Task: estimate the HSE06 result for the (110) surface of Bi3NbO7 (P-1) (ending in half a plane of Bi over 2 O, from the bulk band edges).
Answer: electron affinity 1.59 eV

Task: estimate the r2SCAN result for the (010) face of ruarsite (RuAsS) (P21/c) (AsS-terminated, with 2 Ru beneath, from the bulk band edges).
Answer: electron affinity 4.42 eV

Task: estimate the HSE06 result for a (0001)-oriented Sr3(AsO4)2 surface (R-3m) (Sr-terminated, with 3 O beneath, from the bulk band edges).
Answer: electron affinity -0.44 eV

Q: What does r2SCAN give for a (011)-oriented Sr2P2S6 surface (P21/c) (SrS-terminated, with 2 S beneath, from the bulk band edges)?
A: The electron affinity is 2.18 eV.